We ran optB86b-vdW on a neutral O vacancy defect (VO) (next to 1 O, 1 Pb and 2 Ru) in orthorhombic O$_{8}$PbRu$_{3}$ (Cmmm, no. 65) (24-site supercell, all Δμ = 0 relative to the elemental phases) (remark: doubtful: it includes the strain energy of another functional's geometry) and found that its formation energy is 2.47 eV. When neutral antisite Se on the Te sublattice (SeTe) (site 1 of 6) in triclinic SeTe$_{11}$ (P1, no. 1) (Te-rich environment, 36 atoms per supercell) is calculated with PBE+D4 (remark: doubtful: it includes the strain energy of another functional's geometry), the formation energy is -0.23 eV. When a neutral Se vacancy defect (VSe) (site 2 of 4) in trigonal Hf$_{3}$SSe$_{4}$Te (P3m1, no. 156) (36-site supercell, all Δμ = 0 relative to the elemental phases) is calculated with PBE (remark: doubtful: it includes the strain energy of another functional's geometry), the formation energy is 3.70 eV. We ran PBEsol on neutral antisite Ga on the Al sublattice (GaAl) (site 1 of 2) in orthorhombic Al$_{2}$BGaN$_{4}$ (Fmm2, no. 42) (32-site supercell, all Δμ = 0 relative to the elemental phases) (remark: doubtful: it includes the strain energy of another functional's geometry) and found that its formation energy is 1.80 eV. When a neutral Ir vacancy defect (VIr) in cubic IrSi (P2$_{1}$3, no. 198) (Ir-rich environment, 32 atoms per supercell) is calculated with PBE (remark: doubtful: it includes the strain energy of another functional's geometry), the formation energy is 0.96 eV. When a neutral O interstitial in Ge3Si (P3m1) (32-atom cell, Si-rich) is calculated with PBE (remark: doubtful: it includes the strain energy of another functional's geometry), the formation energy is -1.85 eV. When a neutral Sn interstitial (Sn$_{\mathrm{i}}$) in tetragonal CoSn$_{2}$ (I4/mcm, no. 140) (Sn-rich environment, 24 atoms per supercell) is calculated with r2SCAN (remark: doubtful: it includes the strain energy of another functional's geometry), the formation energy is 6.07 eV. When a neutral Pd vacancy defect (VPd) in tetragonal PdPtSi (I-4m2, no. 119) (24-site supercell, all Δμ = 0 relative to the elemental phases) is calculated with PBEsol, the formation energy is 1.69 eV. When a neutral Zr vacancy defect (VZr) in hexagonal Ru$_{2}$Zr (P6$_{3}$/mmc, no. 194) (Ru-rich environment, 36 atoms per supercell) is calculated with r2SCAN (remark: doubtful: it includes the strain energy of another functional's geometry), the formation energy is 2.30 eV. When a neutral Ba vacancy defect (VBa) in monoclinic BaO$_{3}$Ti (Pm, no. 6) (30-site supercell, all Δμ = 0 relative to the elemental phases) is calculated with PET-OMat-S+D3(BJ) (machine-learned potential), the formation energy is 9.02 eV. We ran PET-OMat-S (machine-learned potential) on a neutral Fe vacancy defect (VFe) in marcasite FeS$_{2}$ (Pnnm, no. 58) (Fe-rich environment, 48 atoms per supercell) and found that its formation energy is 2.34 eV. We ran PET-OMat-S (machine-learned potential) on a neutral Al vacancy defect (VAl) (site 1 of 4) in rhombohedral Al$_{4}$As$_{2}$InP$_{3}$ (R3m, no. 160) (40-site supercell, all Δμ = 0 relative to the elemental phases) and found that its formation energy is 3.81 eV.